DFT results

According to r²SCAN+rVV10, a freestanding (-101)-oriented monoclinic Hf0.5Zr0.5O2 (P21/c) thin film with a thickness of 8 cation layers (Hf/Zr in alternate layers, double-sided adsorption, 5 H2O per side, cell area 35 Å²) (remark: not checked against measurements; some molecules are loosely bound and turn easily; sensitive to the arrangement of H; the k-mesh can miss a band edge) has an EA (bulk band edge, mean of both faces) of 2.01 eV.